r2SCAN predicts that an O atom (neighbours Ga at 1.87 Å (which has 4 O), Ga at 1.92 Å (5 O), In at 2.09 Å (5 O); 2.91 Å from the defect) at an O vacancy (charge 0; the missing O was bonded to 2 In and 1 Ga; nearest metals In at 1.4 Å, Ga at 1.7 Å, In at 2.2 Å, Ga at 3.7 Å and Ga at 3.7 Å) in amorphous-phase InGaZnO4 (remark: not checked against measurements; a learned potential made the glass; with the core hole its sign may differ) has a ΔE_B(O 1s, initial state) with respect to the pristine-film O average of 0.15 eV and an initial-state oxygen 1s core-electron binding energy minus that of the same atom without the defect of 0.41 eV.